Crystal	Space group	System	Method	Result
LiInBr$_2$I$_2$	P2/m	-	PBE+D3(BJ)	a-axis lattice constant 6.640 Å; lattice constant b 4.086 Å; unit-cell parameter c 6.857 Å; D$_{calc}$ 4.814 g/cm^3; mean distance to the closest neighbouring atom 2.769 Å; cell angle beta (conventional cell) 97.03 degrees
InGaSSe	P-6m2	-	PBE+D3(BJ)	a-axis lattice constant 3.805 Å; unit-cell parameter c 16.01 Å; D$_{calc}$ 4.890 g/cm^3; mean distance to the closest neighbouring atom 2.510 Å; shortest center-to-vertex distance in the In coordination polyhedron 2.612 Å; longest center-to-vertex distance in the In coordination polyhedron 2.778 Å
TmVRh	Pnma	-	DFT-PBE	a-axis lattice constant 6.896 Å; lattice constant b 4.284 Å; unit-cell parameter c 7.591 Å
RuCo$_2$NiSi$_8$	R3m	pressurized to 2.5 GPa	DFT (r2SCAN)	a-axis lattice constant 3.760 Å; unit-cell parameter c 38.20 Å; D$_{calc}$ 5.351 g/cm^3; mean distance to the closest neighbouring atom 2.285 Å; shortest center-to-vertex distance in the Ru coordination polyhedron 2.378 Å; longest center-to-vertex distance in the Ru coordination polyhedron 2.545 Å